As2 S1 Se2 (No. 12) by r2SCAN+rVV10 shifted to the HSE06 gap => refractive index n (λ → ∞) 3.83, optical dielectric constant 14.7, refractive index n (λ = 589 nm) 4.56, long-wavelength refractive-index anisotropy 0.783, 589 nm birefringence 1.230, photon energy at which the direct absorption coefficient reaches 1 μm⁻¹ 1.30 eV; vs expt.: As2 S1 Se2 (amorphous): refractive index = 2.7 (at 1550 nm)